Compound, Space group, Method, Intensity reflection coefficient at 450 nm [%], Intensity reflection coefficient at 550 nm [%], Intensity reflection coefficient at 633 nm [%], Intensity reflection coefficient at 650 nm [%]
ordered PdIn0.5Al0.5, P4/mmm, DFT (r2SCAN), 46, 43, 50, 56
GaMoNb3, Imma, DFT (r2SCAN), 58, 64, 64, 64